First-principles data

Calculations on electrons in Al2O3 (space group Pbcn) with r2SCAN+SOC yield a Seebeck coefficient at room temperature and a carrier concentration of 1e+18 cm⁻³ of -370 μV K⁻¹, a Seebeck coefficient at room temperature and a carrier concentration of 1e+19 cm⁻³ of -182 μV K⁻¹ and a Seebeck coefficient at room temperature and a carrier concentration of 1e+20 cm⁻³ of -53 μV K⁻¹. Calculations on holes in Lu2(CN2)3 (space group R-3c) with HSE06+SOC yield a Seebeck coefficient at room temperature and a carrier concentration of 1e+18 cm⁻³ of 739 μV K⁻¹, a Seebeck coefficient at room temperature and a carrier concentration of 1e+19 cm⁻³ of 540 μV K⁻¹, a Seebeck coefficient at room temperature and a carrier concentration of 1e+20 cm⁻³ of 344 μV K⁻¹ and a Seebeck coefficient at room temperature and a carrier concentration of 1e+21 cm⁻³ of 158 μV K⁻¹. Calculations on free carriers (electrons) in ZnInGaSe4 (space group I-4) with HSE06+SOC yield a Seebeck coefficient at room temperature and a carrier concentration of 1e+18 cm⁻³ of -258 μV K⁻¹, a Seebeck coefficient at room temperature and a carrier concentration of 1e+19 cm⁻³ of -97 μV K⁻¹ and a Seebeck coefficient at room temperature and a carrier concentration of 1e+20 cm⁻³ of -26 μV K⁻¹. Calculations on free carriers (electrons) in ordered HgGeAs1.5P0.5 (space group C2) with r2SCAN+SOC (remark: The undoped crystal's own electrons and holes change the coefficient by 10 μV/K or more up to 10¹⁸ per cm³ at 300 K, up to 10¹⁹ at 600 K and up to 10¹⁹ at 900 K, and the second set's often at heavier doping and lower temperature too. Those values hang on the gap, and on giving electrons and holes the same relaxation time. r2SCAN usually makes a gap too narrow. HSE06 gives these bands a gap of 0.04 eV) yield a Seebeck coefficient at room temperature and a carrier concentration of 1e+18 cm⁻³ of -93 μV K⁻¹, a Seebeck coefficient at room temperature and a carrier concentration of 1e+19 cm⁻³ of -44 μV K⁻¹ and a Seebeck coefficient at room temperature and a carrier concentration of 1e+20 cm⁻³ of -55 μV K⁻¹.